Calculated properties

Q: What does GGA-PBEsol give for MgTiRhAl (F-43m)?
A: The harmonic average of the effective mass of holes over crystal directions is 1.039 m₀, the modulus of rigidity (Hill average) is 64.65 GPa, the VRH Young's modulus is 168.1 GPa, the C11 is 182.1 GPa and the C12 is 118.9 GPa.

Task: estimate the TASK result for Ba4Si2Se3S5 (P1) (remark: doubtful).
Answer: harmonic average of the effective mass of holes over crystal directions 0.616 m₀